crystal	symmetry	system	theory	calculated largest eigenvalue gap in the neighborhood of the Fermi level [eV]	calculated E_LUMO − E_HOMO [eV]
Al4GaB7P12	Cm, no. 8	dopants close together	B3PW91	1.529	1.529